Calculated properties

We ran DFT (r2SCAN) on the recoil ejection of SiI from the surface of (111) face of silicon with I at a coverage of 2.6 nm⁻² substituting for H in an original termination of one H per outermost atom (SiI group with 3 Si–Si bonds to the solid and its Si at 2.48 Å below the outermost atom, launched as a whole along the outward normal, 1.15 nm² surface cell, T = 0 K) (remark: Bader's method divides the host's own bonds unreliably) and found that its net Bader charge of the kicked silicon atom prior to recoil is 0.20 e and its mean Bader charge ⟨q_Si⟩ of its bonding partners before the recoil is 0.04 e.